First-principles data

LaPtIn (P-62m) | DFT-r2SCAN | interband ε2 (0.5 eV): 67 | interband ε2 (0.75 eV): 29 | interband ε2 (1 eV): 18 | interband ε2 (1.25 eV): 20 | interband ε2 (1.5 eV): 27 | interband ε2 (2 eV): 18
Ag3Pd2Sr4 (#12) | DFT-r2SCAN | interband ε2 (3 eV): 4.9 | interband ε2 (5 eV): 3.3
Au9AgPd2 (#123) | DFT-r2SCAN | interband ε2 (0.5 eV): 34 | interband ε2 (0.75 eV): 16 | interband ε2 (1 eV): 12 | interband ε2 (1.25 eV): 13 | interband ε2 (1.5 eV): 12 | interband ε2 (2 eV): 11
AlRh4 (#87) | DFT-r2SCAN | interband ε2 (3 eV): 16 | interband ε2 (5 eV): 5.8
HfNiAs (Pnma) | DFT-r2SCAN | interband ε2 (0.5 eV): 40 | interband ε2 (0.75 eV): 35 | interband ε2 (1 eV): 26 | interband ε2 (1.25 eV): 19 | interband ε2 (1.5 eV): 18 | interband ε2 (2 eV): 20
SmGa2 (P6/mmm) | DFT-r2SCAN | interband ε2 (0.5 eV): 8.6 | interband ε2 (0.75 eV): 7.4 | interband ε2 (1 eV): 8.9 | interband ε2 (1.25 eV): 13 | interband ε2 (1.5 eV): 19 | interband ε2 (2 eV): 9.0
Ga2MgLa3 (#123) | DFT-r2SCAN | interband ε2 (3 eV): 10 | interband ε2 (5 eV): 6.0
Zn4HfSc3 (#123) | DFT-r2SCAN | interband ε2 (3 eV): 13 | interband ε2 (5 eV): 6.2
Pt3PdCa2Ge4 (#115) | DFT-r2SCAN | interband ε2 (3 eV): 6.2 | interband ε2 (5 eV): 6.4
Nb2CuZn (P4/mmm) | DFT-r2SCAN | interband ε2 (3 eV): 21 | interband ε2 (5 eV): 6.6
Ru2Y3 (#176) | DFT-r2SCAN | interband ε2 (0.5 eV): 57 | interband ε2 (0.75 eV): 59 | interband ε2 (1 eV): 36 | interband ε2 (1.25 eV): 27 | interband ε2 (1.5 eV): 28 | interband ε2 (2 eV): 22
CuPd4Ba2Sb3 (#115) | DFT-r2SCAN | interband ε2 (3 eV): 8.0 | interband ε2 (5 eV): 6.3
Zn8Ga6Al (R-3) | DFT-r2SCAN | interband ε2 (0.5 eV): 191 | interband ε2 (0.75 eV): 129 | interband ε2 (1 eV): 104 | interband ε2 (1.25 eV): 85 | interband ε2 (1.5 eV): 66 | interband ε2 (2 eV): 32
Ga3AuLa (#119) | DFT-r2SCAN | interband ε2 (3 eV): 15 | interband ε2 (5 eV): 7.8
AgAu4Zn2 (I4/mmm) | DFT-r2SCAN | interband ε2 (3 eV): 7.4 | interband ε2 (5 eV): 4.2
SnSc4S2 (#63) | DFT-r2SCAN | interband ε2 (3 eV): 8.6 | interband ε2 (5 eV): 7.8